Calculated properties

Formula  Case  Functional  Remark  (+5/+4) charge transition level above the VBM of amorphous InGaZnO4 [eV]
V_O with added N near the a-SiO2/a-InGaZnO4 interface  1.2 angstroms inside the InGaZnO4 (amorphous) from interface 2  TASK  one site in one model; the glass itself may hold the carrier; the defect moves or rebonds away from this site; includes a wider rearrangement of the stack; an unsure charge correction; the same calculation in HSE06 missed its lab check  0.61